With PET-MAD-S 1.6 (machine-learned potential), we obtain for orthorhombic C$_3$Nb$_2$Zr in Immm an energy of mixing from ZrC and NbC in the Fm-3m structure of -7.876 meV/atom.